Simulation summary

* AgAlAu2 [P4/mmm]: r²SCAN+SOC density of states within about 0.4 eV of the Fermi energy 0.267 states/eV per atom
* Pd4Sn7Sr3 [P-1], neutral vacancy on the Sn sublattice (12-fold site), periodic cell with 28 atoms: HSE06 density of states within about 0.4 eV of the Fermi energy 0.380 states/eV per atom
* Ti3Ag3S8 [R-3m], neutral Ti interstitial, 28-atom cell: r²SCAN+D3(BJ)-ATM (remark: doubtful: the cells may differ in a second way, such as a distortion that only some of them made, so their differences needn't come from the stated change) density of states within about 0.4 eV of the Fermi energy 0.428 states/eV per atom
* Al16Ir7Ti6 [Fm-3m], neutral vacancy on the Ir sublattice (site 2 of 2), periodic cell with 29 atoms: PBEsol density of states within about 0.4 eV of the Fermi energy 0.524 states/eV per atom
* Al3Sc5 [C2/m], Ge dopant on an Al site (next to 12 Sc), 1 in every 12 substituted: HSE06 density of states within about 0.4 eV of the Fermi energy 0.662 states/eV per atom
* Pd8InGa2 [Immm]: r2SCAN density of states within about 0.4 eV of the Fermi energy 0.372 states/eV per atom
* GaIn2SeTe2 [I4mm], neutral antisite Se on the Te sublattice (next to 1 Ga and 5 In), periodic cell with 30 atoms: HSE06 density of states within about 0.4 eV of the Fermi energy 0.381 states/eV per atom
* AuInSn [P63mc], neutral vacancy on the Au sublattice, periodic cell with 24 atoms: HISS density of states within about 0.4 eV of the Fermi energy 0.352 states/eV per atom
* CuPt3Sc2Si4 [P-4m2], neutral vacancy on the Pt sublattice (12-fold site), periodic cell with 40 atoms: HSE06 density of states within about 0.4 eV of the Fermi energy 0.344 states/eV per atom
* TiHfTaSe6 [P3m1], neutral Ta interstitial, 36-atom cell: rev-vdW-DF2 density of states within about 0.4 eV of the Fermi energy 0.450 states/eV per atom
* AgAl6Ca [P4/mmm]: HSE06 density of states within about 0.4 eV of the Fermi energy 0.213 states/eV per atom
* AlCTa2 [R3m], neutral H interstitial defect, periodic cell with 28 atoms: mBEEF density of states within about 0.4 eV of the Fermi energy 0.303 states/eV per atom
* Pd4Zr3 [R-3], Cu dopant on a Pd site (site 2 of 3), 1 in every 16 substituted: r2SCAN density of states within about 0.4 eV of the Fermi energy 0.699 states/eV per atom
* Fe2GePt5 [Pbam], Al dopant on a Ge site, 1 in every 4 substituted: PBEsol density of states within about 0.4 eV of the Fermi energy 1.009 states/eV per atom, net magnetic moment of the simulation cell (spin only) 0.002 μ_B, maximum atom-resolved spin moment 3.110 μ_B
* GeSi15 [R3], P dopant on a Si site (site 5 of 7), 1 in every 30 substituted: HISS+SOC density of states within about 0.4 eV of the Fermi energy 0.156 states/eV per atom
* HfTi7C4N4 [R3m], Fe substituting for Ti (site 4 of 7), 4.76% Fe: PBEsol density of states within about 0.4 eV of the Fermi energy 0.335 states/eV per atom, spin polarization near the Fermi level -1.26 %, net magnetic moment of the simulation cell (spin only) 0.600 μ_B, maximum atom-resolved spin moment 0.527 μ_B
* Ge2LaPdZn [I-4m2], In dopant on a Zn site, 1 in every 5 substituted: PBEsol density of states within about 0.4 eV of the Fermi energy 0.250 states/eV per atom
* GaRu2V [Fm-3m], neutral antisite Ga on the vanadium sublattice, periodic cell with 32 atoms: r2SCAN density of states within about 0.4 eV of the Fermi energy 0.320 states/eV per atom
* BaS8Ti4 [R-3m], neutral O interstitial defect, periodic cell with 26 atoms: PBEsol density of states within about 0.4 eV of the Fermi energy 0.446 states/eV per atom
* Si3Y [I4/mmm]: vdW-DF2 density of states within about 0.4 eV of the Fermi energy 0.400 states/eV per atom
* Hf4SSe5Te2 [P3m1]: HSE06+D3(BJ) density of states within about 0.4 eV of the Fermi energy 0.118 states/eV per atom
* CaIr2Sn2 [P4/nmm], neutral Ir vacancy (4-fold site), 30-atom cell: PBEsol density of states within about 0.4 eV of the Fermi energy 0.511 states/eV per atom
* Cu2GeS3 [Imm2], I dopant on a S site (next to 2 Cu and 2 Ge), 1 in every 15 substituted: LDA density of states within about 0.4 eV of the Fermi energy 0.133 states/eV per atom
* Ni2O6PdRh [R3]: PBEsol (remark: doubtful: the cell isn't fully relaxed) density of states within about 0.4 eV of the Fermi energy 0.476 states/eV per atom, spin polarization near the Fermi level 30.49 %, maximum atom-resolved spin moment 1.075 μ_B
* HfN4TiZr2 [P4mm], Mo dopant on a Zr site (site 1 of 2), 1 in every 8 substituted: r2SCAN density of states within about 0.4 eV of the Fermi energy 0.358 states/eV per atom
* TiWMoAl9 [Fmm2], neutral Al vacancy (next to 8 Al, 2 Mo and 2 Ti), 36-atom cell: r²SCAN+SOC density of states within about 0.4 eV of the Fermi energy 0.243 states/eV per atom
* CoCuNiTi [Pmmm]: WC density of states within about 0.4 eV of the Fermi energy 0.432 states/eV per atom
* Fe2Al3Si [Fd-3m], Co substituting for Si, 1 in 4: optPBE-vdW density of states within about 0.4 eV of the Fermi energy 0.767 states/eV per atom, spin polarization near the Fermi level -14.26 %, net magnetic moment of the simulation cell (spin only) 2.496 μ_B, maximum atom-resolved spin moment 0.973 μ_B
* PuH2 [Fm-3m]: r²SCAN-L (remark: not the ground state) density of states within about 0.4 eV of the Fermi energy 1.108 states/eV per atom, spin polarization near the Fermi level 74.77 %, maximum atom-resolved spin moment 5.153 μ_B
* Pd2PtZr [P4/mmm]: HSE06 (remark: doubtful: the average over energy may be far from the value at the Fermi level itself, and can even change the other way) density of states within about 0.4 eV of the Fermi energy 0.333 states/eV per atom
* Ru12Si7Zr2 [P-6], Na dopant on a Zr site (18-fold site), 1 in every 4 substituted: r²SCAN+SOC density of states within about 0.4 eV of the Fermi energy 0.804 states/eV per atom
* AlCu5Pt6 [C2/m]: HSE06 density of states within about 0.4 eV of the Fermi energy 0.330 states/eV per atom